Simulation summary

We ran DFT (r2SCAN) on magnesium oxide (MgO) [Fm-3m] ([111] tensile deformation with full transverse and shear relaxation) and found that its interatomic distance of the most elongated Mg-O neighbor pair at 12.5% strain in tension is 2.177 Å and its interatomic distance of the most elongated Mg-O neighbor pair at 15% strain in tension is 2.197 Å.